When BaGaSnH (space group #156) is calculated with DFT-PBE, the heat of formation is -0.52 eV atom⁻¹.
When Na2WTcO6 (space group #14) is calculated with r2SCAN+U, the heat of formation is -2.12 eV atom⁻¹.
We ran r2SCAN+U on Sr4Fe3MoO12 (space group #12) and found that its heat of formation is -2.39 eV atom⁻¹.
We ran r2SCAN+rVV10 on Li2SiAs2 (space group I-42d) and found that its heat of formation is -0.50 eV atom⁻¹.
We ran DFT-PBE on Na2AgSb (space group Cmcm) and found that its heat of formation is -0.37 eV atom⁻¹.
We ran DFT-r2SCAN on Mn2Fe2GeP (space group #174) and found that its heat of formation is -0.36 eV atom⁻¹.
We ran DFT-r2SCAN on Y2ZrBe4S (space group #166) and found that its heat of formation is -0.72 eV atom⁻¹.
When PrMgPt (space group #189) is calculated with DFT-r2SCAN, the heat of formation is -0.94 eV atom⁻¹.
When LiV2F6 (space group #136) is calculated with DFT-r2SCAN, the heat of formation is -3.23 eV atom⁻¹.
When MgNbS2Cl (space group #156) is calculated with r2SCAN+rVV10, the heat of formation is -1.59 eV atom⁻¹.
When MgAuAs (space group #186) is calculated with DFT-r2SCAN, the heat of formation is -0.38 eV atom⁻¹.
When Ni5V2O8F4 (space group #2) is calculated with r2SCAN+rVV10, the heat of formation is -2.07 eV atom⁻¹.
When manganese(II) oxide (MnO) (space group #119) is calculated with r2SCAN+U, the heat of formation is -1.97 eV atom⁻¹. When MnO (cubic, Fm-3m) is measured, the formation enthalpy is -385 kJ/mol (298 K).
We ran DFT-r2SCAN on CsCuZnS2 (space group Cmme) and found that its heat of formation is -0.94 eV atom⁻¹.
When MgBeSi (space group Pnma) (no spin) is calculated with DFT-r2SCAN, the heat of formation is 0.01 eV atom⁻¹.
We ran DFT-PBE on Cs4SrV2O8 (space group #166) and found that its heat of formation is -2.40 eV atom⁻¹.